First-principles data

Formula  Symmetry  System  Functional  Remark  N(E) within ~0.2 eV of E_F [states/eV per atom]
ZrTiAs2(11-20) surface  P63mc  3.7 Å thick film  HSE06 hybrid DFT  -  0.358
SrSb2  P21/m  (010) surface, 6.5 Å film  DFT (PBEsol)  doubtful  0.348
Ba4Rh2AuZn  P-6m2  -  HISS  -  0.614
BaMgAu2Zn(100) surface  I-4m2  4.3 Å thick film  r2SCAN meta-GGA  -  0.414
Ni3Si4(001) surface  C2/m  4.5 Å thick film  DFT (PBEsol)  -  0.622
Zr3PtPd2Zn3(10-10) surface  P-62m  12.3 Å thick film  r2SCAN meta-GGA  -  0.707
SrInN(100) surface  P4/nmm  7.7 Å thick film  r2SCAN+D3(BJ)-ATM  doubtful  0.186
ZrPtZnIn  F-43m  (110) surface, 9.3 Å film  r2SCAN meta-GGA  doubtful  0.270